First-principles data

- the reactant complex of the gas-phase protolysis PtCl2(CO)2 + H2O2 → Pt(OOH)Cl(CO)2 + HCl, singlet: r²SCAN-D4//ωB97X-D3(BJ) (remark: not checked against measurements) enthalpy change from the free reactants at 298 K -26.7 kJ/mol
- wurtzite ZnO (space group P63mc), Ag on Zn's site next to interstitial Li, charge +1, spin 1/2, about Cs symmetry, nucleus: Li with 3 O at 1.83 to 1.95 Å, 5 Zn at 2.42 to 2.59 Å and 1 Ag at 2.60 Å, part of the defect, 2.6 Å from the atom with the most spin: hybrid DFT (HSE06) A(⁷Li) principal value (smallest in magnitude) -0.47 MHz, ⁷Li principal hyperfine coupling constant of intermediate magnitude -1.65 MHz, ⁷Li A-tensor eigenvalue with the largest absolute value -3.17 MHz
- ferroelectric lithium metatantalate (space group R3c, no. 161), lead on the lithium site (PbLi): DD-RSH-CAM (remark: spin-orbit coupling matters here, and is left out) (+3/+1) CTL above the VBM 3.37 eV, (+3/+1) CTL below the CBM 3.17 eV
- NH<sub>2</sub>/NH-terminated β-Si<sub>3</sub>N<sub>4</sub>(0001) (6.0 NH<sub>2</sub> nm⁻², 6.0 NH nm⁻²), band of the Si-N stretch of NH2 bonded to Si (mixed with the motion of the slab's own bonds; one mode per cell) at the reacting site after the step N-HfCl2(NH2)* + NH3 → N-HfCl(NH2)2* + HCl (earlier: HfCl4 binds at N-H and loses Cl as HCl, then NH3 replaces the grafted group's Cl with NH2, releasing HCl), 1.5 nm² cell: r²SCAN+rVV10 (remark: the product may have lower forms; less sure, as it couples to atoms that were held) participation of the named motion in the band 59 %
- gas-phase ion-pair formation e⁻ + Co(acac)(C2H4) → Co(acac)⁻ + C2H4⁺ + e⁻, acac: acetylacetonato: r²SCAN-D4//ωB97X-D3(BJ) (remark: not checked against measurements) thermochemical onset at 0 K 11.59 eV
- Ga vacancy near the interface of SiO<sub>2</sub> on the polar faces of GaN, 5.9 Å into the GaN from interface 1, the Ga face, (0001), of GaN against SiO2, at a site bonded to 4 N: hybrid DFT (HSE06) (remark: one site in one model; a metastable level; the defect moves or rebonds away from this site; a broken-symmetry spin state; this method missed its lab check) defect transition level (+2/+1) above E<sub>V</sub> of GaN 1.01 eV, CTL (+2/+1) depth below the GaN CBM 2.21 eV, thermodynamic charge-state transition energy (+2/+1) measured from the valence band top of amorphous SiO<sub>2</sub> 2.02 eV, conduction band minimum of amorphous SiO<sub>2</sub> minus the (+2/+1) charge transition level 5.45 eV
- a-InGaZnO (In:Ga:Zn = 1:4:1), Ga atom (with a share of the trapped electrons; neighbours O at 1.92, 1.96 and 1.98 Å; nearest metal In at 2.78 Å; 1.61 Å from the defect) at an O vacancy (charge 0; the missing O was bonded to 3 In and 1 Ga; nearest metals Ga at 1.6 Å, In at 1.8 Å, In at 2.6 Å, In at 2.7 Å and Ga at 3.2 Å): r²SCAN ΔSCF (remark: not checked against measurements; a learned potential made the glass) E<sub>B</sub>(Ga 2p) − ⟨E<sub>B</sub>(Ga 2p, defect-free film)⟩ -0.17 eV
- quartz (silicon(IV) oxide) (space group P3<sub>2</sub>21, no. 154), hafnium–fluorine defect pair (Hf<sub>Si</sub>–F<sub>i</sub>), net spin 0 μB at charge +1 and 1 μB at charge 0, in a metastable form at charge +1: DFT (r2SCAN) (remark: the same atoms are lower as another defect; one vibration describes it poorly; one charge would lose its carrier to a band; from an extrapolated curve; such barriers missed their lab check, and real ones can be far lower) classical activation energy for electron capture at charge +1, from the CC diagram 0.98 eV